{"formula": "Mg6SbAsN2", "sg": "Fm-3m", "xc": "a search for surface states (r²SCAN+rVV10)", "computed total extent of surface states into the band gap [eV]": 0.39, "computed in-gap extent of occupied surface states above the bulk VBM [eV]": 0.00, "computed band gap narrowing due to unoccupied surface states [eV]": 0.39}